When Hg3MgSr2 [Cm] is calculated with HSE06, the computed energy gap is 0.00 eV.

When TaTi2W3Al2 [C2] is calculated with revTPSS, the computed energy gap is 0.00 eV.

We ran OFR2 on ScYSe [P4/nmm] and found that its computed energy gap is 0.00 eV.

We ran HSE06 on TaSr2NO3 [Immm] (4 GPa) and found that its computed energy gap is 1.75 eV.

We ran r2SCAN on ZnPt2Fe [Pmmm] (120° spiral magnetic order) and found that its computed energy gap is 0.00 eV.

When Ge2SnSiO8 [Pmmm] is calculated with optB86b-vdW, the computed energy gap is 1.72 eV.

When C6H4Br2O2Te [Pc] (using the C6H4Br2O2Se cell parameters) is calculated with HSE06+D3, the computed energy gap is 3.16 eV.

When Nb2SeS [Pmm2] (Pmm2 order with 25% unlike pairs) is calculated with LDA, the computed energy gap is 0.00 eV.